formula & system & theory & remark & Φ$_{bare}$ [eV] \\
\hline
pristine (100) face of ZrN & ordered monolayer of the amine C18H39N (R-NH2 → RNH2*, R = octadecyl), grafting density 3.18 molecules/nm², 1 per simulation cell & optB88-vdW on rev-vdW-DF2 geometries & not checked against measurements; noisy by about 0.05 eV & 2.70 \\
clean Pt(111) & ordered monolayer of the alcohol C12H26O (R-OH → RO* + ½ H2, R = dodecyl), grafting density 3.75 molecules/nm², 1 per simulation cell & optB88-vdW on rev-vdW-DF2 geometries & not checked against measurements; noisy by about 0.05 eV & 6.00 \\
bare Cu(110) & ordered monolayer of the amine C8H19N (R-NH2 → RNH2*, R = octyl), 5.58 molecules per nm², 1 per cell & BEEF-vdW on rev-vdW-DF2 geometries & not checked against measurements & 4.64 \\
clean Rh(111) & ordered monolayer of the alcohol C18H38O (R-OH → RO* + ½ H2, R = octadecyl), grafting density 4.6 molecules/nm², 2 per simulation cell & optB88-vdW on rev-vdW-DF2 geometries & not checked against measurements; noisy by about 0.05 eV & 5.46 \\
uncoated beta-Mo$_{2}$N(001) & ordered monolayer of the amine C6H7N (R-NH2 → RNH2*, R = phenyl), grafting density 3.69 molecules/nm², 2 per simulation cell & r²SCAN+rVV10 on rev-vdW-DF2 geometries & not checked against measurements; r2SCAN+rVV10's magnetism here may be an artefact & 3.80 \\
clean Al(111) & ordered monolayer of the carboxylic acid C12H22O2 (R-COOH → RCOO* + ½ H2, R = undec-10-enyl), grafting density 4.84 molecules/nm², 1 per simulation cell & BEEF-vdW on rev-vdW-DF2 geometries & not checked against measurements & 4.32 \\
bare Ir(111) & ordered monolayer of the phosphonic acid C12H24F3O3P (R-PO(OH)2 → RPO3H* + ½ H2, R = 12,12,12-trifluorododecyl), 3.93 molecules per nm², 1 per cell & optB88-vdW on rev-vdW-DF2 geometries & not checked against measurements; noisy by about 0.05 eV & 5.77 \\
clean Ag(111) & ordered monolayer of the sulfonic acid C10H5F17O3S (R-SO3H → RSO3* + ½ H2, R = 1H,1H,2H,2H-perfluorodecyl), grafting density 2.78 molecules/nm², 1 per simulation cell & optB88-vdW on rev-vdW-DF2 geometries & not checked against measurements; noisy by about 0.05 eV & 4.79 \\